First-principles data

Si₅C (space group Cm) | LDA | density of states within about 0.4 eV of the Fermi level 0.064 states/eV per atom
ordered W₀.₂₅Mo₀.₇₅Se₀.₅Te₁.₅ (space group Cm), neutral tungsten-on-molybdenum antisite defect (W_{Mo}) (site 2 of 3), 24-atom cell | LAK | theoretical widest gap near the Fermi level 0.779 eV | theoretical gap between filled and empty levels 0.779 eV
HfTe₂Cl₂ (110) surface (space group C2/m), 10.7 Å film | HSE06 (remark: doubtful: it includes the strain energy of another functional's geometry) | surface energy 0.0 J/m²
Nb₂Mo (space group I4/mmm) | PBEsol (remark: without LO-TO splitting) | highest zone-center phonon 228 cm⁻¹
Y₂FeRu₃As₂P₂ (space group C2) | MACE-MPA-0 (machine-learned potential) | formation energy -0.9 eV per atom
ScNiF₅ (space group C2/c), neutral interstitial fluorine (Fᵢ), 28-atom cell | HSE03 (remark: not the ground state; doubtful) | theoretical widest gap near the Fermi level 2.878 eV
LaRhPdGa₂ (100) surface (space group P4/nmm), 8.7 Å film | PBEsol | work function 3.9 eV
Ag2Cu3 (space group R-3m), (10-11) surface, 7.0 Å film | r²SCAN+D4 (remark: doubtful) | density of states within about 0.2 eV of the Fermi level 0.292 states/eV per atom
D03 triiron silicide, titanium atom occupying an iron lattice site (Ti_{Fe}) (next to 4 Fe and 4 Si), 1 in 24 | OFR2 | density of states within about 0.4 eV of the Fermi level 0.821 states/eV per atom | spin polarisation near the Fermi level -7.99 % | net spin moment of the cell 40.47 μB | largest spin moment on one atom 2.522 μB
BaSbP₂ (space group C2/m) | WC | theoretical band gap 0.0 eV
BaCoTe₂O₈ (space group C2/m) | PBEsol | largest spin moment on one atom 2.446 μB
Sc₁₀Ge₄N₃ (space group I4/mmm) | PBEsol | density of states within about 0.4 eV of the Fermi level 0.588 states/eV per atom
MoRu₃Si₂ (space group P4/mmm), cobalt atom occupying a ruthenium lattice site (Co_{Ru}) (13-fold site), 1 in 12 | HSE06 | substitution energy 1.2 eV
AlSn₄ (001) surface (space group Ccce), 13.2 Å film | PBEsol | work function 4.3 eV
CaNiAgGe (space group P4/nmm), Ga substituting for Ge, 1 in 8 | r2SCAN | substitution energy 0.3 eV
AgCuNiSn (space group P21/m) | PBEsol | density of states within about 0.4 eV of the Fermi level 0.387 states/eV per atom
ordered In₀.₂₅Ga₀.₂₅Al₀.₅P (space group Pmm2), neutral indium-on-gallium antisite defect (In_{Ga}), 64-atom cell, from the pure elements | HSE06 (remark: doubtful: it includes the strain energy of another functional's geometry) | formation energy 0.5 eV
CaNi₄AsP₂ (space group P4/mmm), sulfur atom occupying a phosphorus lattice site (S_{P}), 1 in 8 | PBEsol | density of states within about 0.4 eV of the Fermi level 0.627 states/eV per atom
K₂SiAs₂ (space group Ibam), neutral hydrogen in an interstitial position (Hᵢ), 30-atom cell | PBEsol | theoretical widest gap near the Fermi level 0.958 eV | theoretical gap between filled and empty levels 0.000 eV
CsCl-type YAl (110) surface, 12.6 Å film | r²SCAN+rVV10 | surface energy 1.3 J/m²
La₅CoAu₂ (010) surface (space group Pbam), 12.4 Å film | r2SCAN | mean distance to the nearest neighbour 2.881 Å | distance between the film's outermost nuclei 11.44 Å | shortest distance between two atoms 2.686 Å
Hg3ZnS4 (space group Cm) | HISS+SOC | electron effective mass 0.12 electron masses
rubidium calcium chloride (RbCaCl₃) (space group I4/mcm), (100) face, 14.7 Å film | r2SCAN | electron affinity 1.8 eV
BeCdSn₂As₄ (space group I4̄2m) | r2SCAN | lattice constant a 5.901 Å | lattice constant c 11.49 Å
YSc₄InN₆ (space group Pm), carbon atom occupying a nitrogen lattice site (C_{N}) (next to 1 In, 3 Sc and 2 Y), 1 in 12 | HSE06 (remark: doubtful) | net spin moment of the cell 0.000 μB | largest spin moment on one atom 0.000 μB
TlInF₃ (100) surface (space group I4/mmm), 8.6 Å film | HISS | theoretical smallest direct gap 4.259 eV
ordered Sn₀.₇₅Ge₀.₂₅SSe (space group P222) | r²SCAN+D3(BJ) | formation energy -0.4 eV per atom
Mg₃ZnCd₂S₃Se₃ (space group Cm) | PET-OMAD-S (machine-learned potential) | formation energy -1.0 eV per atom
CuTi₄InSe₈ (space group I4̄m2), neutral copper-on-selenium antisite defect (Cu_{Se}) (next to 1 Cu and 3 Ti), 28-atom cell | r2SCAN | mean outward shift of the defect site's first shell of neighbours -0.020 Å | largest shift of a host atom 0.354 Å
Ti3Ni4Si4 (space group C2/m), neutral Ti vacancy (13-fold site), 33-atom cell, from the pure elements | optB88-vdW (remark: doubtful: it includes the strain energy of another functional's geometry) | formation energy 3.4 eV
WCu₄Al₃ (110) surface (space group P4/mmm), 3.9 Å film | r2SCAN | mean distance to the nearest neighbour 2.485 Å | distance between the film's outermost nuclei 2.405 Å | shortest distance between two atoms 2.447 Å
VSn₂ (112̄0) surface (space group P6₄22), 11.3 Å film | PBEsol (remark: doubtful) | work function 4.1 eV